Calculated properties

compound  space group  theory  volume [Å³ per atom]
InGa₂AuSb₄  Pm  PET-MAD-S 1.6 (machine-learned potential)  30.3